Simulation summary

MnP2S8 (P-1) was studied in r2SCAN+rVV10, where its calculated band gap of the monolayer equals 0.67 eV and its calculated monolayer direct band gap equals 0.75 eV.
Within r2SCAN, a neutral Y vacancy in BaY2O4 (Pnma) (site 4c at 0.07 0.25 0.39, Y-rich) is found to have a defect formation enthalpy ΔH_f of 12.8 eV.
Within r2SCAN with HSE06 band edges, Mn_Li in β-Li3TaO4 (8f position, fractional coordinates 0.18, 0.38, 0.36, synthesis conditions most favouring the defect) is found to have a defect formation energy at the valence band maximum (q = -3) of 18.50 eV and a defect formation energy at the valence band maximum (q = -4) of 24.35 eV.
Within r2SCAN, scheelite-type ZrGeO4 is found to have a formation energy per atom of -2.8 eV atom⁻¹.
a (100)-oriented Sr4Ca5 surface (I4/mmm) (outermost layer half a plane of Sr2Ca, subsurface 2 Ca) was studied in r2SCAN, where its vertical relaxation of surface strontium (negative towards the centre of the slab) equals -0.10 Å and its vertical relaxation of surface calcium (negative towards the centre of the slab) equals -0.16 Å.
Within HSE06, Va_N in Cs2Pd(N3)4 (P21/c) (atomic position 4e: 0.16, 0.68, 0.63) is found to have a donor level (+/0) above E_v of 1.64 eV and a donor level (+/0) below E_c of 1.36 eV.
Va_Cd in CdGa4P4S (R3m) (growth conditions most conducive to defect formation) was studied in r2SCAN with HSE06 band edges (remark: further charges may be stable), where its defect formation energy at the valence band maximum (q = -1) equals 2.26 eV and its defect formation energy at the valence band maximum (q = -2) equals 3.05 eV.
Cl_O in SrSn(PO4)2 (C2/c) (8f site at (0.05, 0.28, 0.1)) was studied in HSE06, where its transition level (+/-) above E_v equals 4.40 eV and its transition level (+/-) below E_c equals 1.43 eV.
a (01-12)-oriented Ba3Sc4O9 surface (R-3m) (outermost layer half a plane of BaO, subsurface O, from the bulk band edges) was studied in HSE06, where its E_vac − E_VBM equals 5.0 eV.
A random solid solution of Sr0.5La0.5Rh2Ge2 (I4/mmm) was studied in r2SCAN, where its formation energy per atom equals -0.9 eV atom⁻¹.
a (0001)-oriented Fe2Co3Ge surface (P-3m1) (outermost layer Co, subsurface Fe) was studied in r2SCAN, where its work function φ equals 4.1 eV.
Within r2SCAN with HSE06 band edges, Al vacancy in Al2(CN2)3 (R-3c) is found to have a triple acceptor level (2-/3-) above E_v of 2.55 eV and a triple acceptor level (2-/3-) below E_c of 1.62 eV.
Within r2SCAN+U+rVV10, a neutral V vacancy in CdI2-type VCl2 (P-3m1) (V-rich) is found to have a defect formation enthalpy ΔH_f of 3.1 eV.
The W_Hf-C_O complex in baddeleyite-type HfO2 was studied in HSE06 (remark: the host may rearrange around C_O–W_Hf(+8); C_O–W_Hf(+8) may not be converged; C_O–W_Hf can rearrange into a lower defect; the host may rearrange around C_O(+6); C_O(+6) may not be converged), where its binding energy E_b for Fermi level at the host's own trapped hole's level (energy cost of separating the pair) equals -2.53 eV.
Within r2SCAN with HSE06 band edges, K_Ba in benitoite-type BaSi4O9 (remark: further charges may be stable) is found to have a number of unpaired spins in charge state 0 of 1 and a number of unpaired spins in charge state -1 of 0.00.
a (010)-oriented Sr3In2P4 surface (Pnnm) (outermost layer Sr, subsurface P, from the bulk band edges) was studied in r2SCAN+rVV10, where its E_vac − E_VBM equals 3.0 eV.
O_S in GeS2 (I-42d) was studied in r2SCAN with HSE06 band edges (remark: further charges may be stable), where its donor level (+/0) above E_v equals 0.11 eV and its donor level (+/0) below E_c equals 3.59 eV.
The (0001) surface of CsAu3Se2 (P-3m1) (ending in half a plane of Cs over Se, from the bulk band edges) was studied in r2SCAN+rVV10, where its E_vac − E_VBM equals 4.0 eV.
a (001)-oriented Ba3O surface (Cmme) (outermost layer Ba, subsurface 2 Ba) was studied in r2SCAN+rVV10, where its vertical relaxation of surface barium (negative towards the centre of the slab) equals -0.30 Å.
Within r2SCAN, a random alloy of CoGa0.733Zr0.267 (Pm-3m) is found to have an average Co–Ga nearest-neighbor distance of 2.54 Å and an average Co–Zr nearest-neighbor distance of 2.62 Å.
Within r2SCAN, the (111) surface of Sc6Ir7Al16 (Fm-3m) (ending in 3 Al over Ir4Al2) is found to have a work function φ of 4.5 eV.
a (0001)-oriented MoTe2 surface (P-6m2) (outermost layer Te, subsurface Mo, Te, Te, Mo, Te and Te, from the bulk band edges) was studied in r2SCAN+rVV10, where its E_vac − E_VBM equals 5.0 eV. As measured, MoTe2 (P63/mmc) has an ionisation energy of 4.9 eV ((0001) face, photoemission).
a (001)-oriented La2Pd4InGa3 surface (P-4m2) (outermost layer La, subsurface Pd) was studied in r2SCAN, where its work function φ equals 2.3 eV.
Migration of the K interstitial in hexagonal BN (+1 charge state) was studied in HSE06, where its E_mig within the (0 0 1) plane equals 0.19 eV.
Interstitial Se in Mg2Al2Se5 (P-3m1) was studied in r2SCAN+rVV10 with HSE06 band edges, where its double donor level (2+/+) above E_v equals 0.27 eV, its double donor level (2+/+) below E_c equals 1.86 eV, its donor level (+/0) above E_v equals 0.82 eV, its donor level (+/0) below E_c equals 1.31 eV, its double acceptor level (-/2-) above E_v equals 1.40 eV and its double acceptor level (-/2-) below E_c equals 0.73 eV.
Within HSE06, a (11-1)-oriented HfSi2O6 surface (C2/c) (outermost layer O, subsurface Si, from the bulk band edges) is found to have a conduction band minimum below the vacuum level of 2.1 eV.
Within HSE06, Se_i in Ga2GeSe (I-42d) is found to have a transition level (2+/0) above E_v of 0.33 eV and a transition level (2+/0) below E_c of 0.87 eV.
a (11-1)-oriented KOH·4H2O surface (P21/c) (outermost layer half a plane of O2H2, subsurface 2 H, from the bulk band edges) was studied in r2SCAN+rVV10, where its conduction band minimum below the vacuum level equals 1.0 eV.
The (001) surface of BaAs2 (Pc) (ending in Ba over BaAs, from the bulk band edges) was studied in r2SCAN+rVV10, where its conduction band minimum below the vacuum level equals 2.8 eV.
Within r2SCAN, the (110) surface of MnRu (Pm-3m) (ending in MnRu over MnRu) is found to have a work function φ of 4.4 eV.
Within r2SCAN with HSE06 band edges, Rb vacancy in Rb2Cu2TiS4 (P42/mcm) (in the growth that favours it most) (remark: further charges may be stable) is found to have a defect formation energy at the valence band maximum (q = -1) of 0.82 eV.
Within r2SCAN with HSE06 band edges, Li_i in c-Zr3N4 (equilibrated with the crystal's decomposition phases) is found to have a formation energy ΔE_f with the Fermi level at the center of the bandgap of 4.15 eV.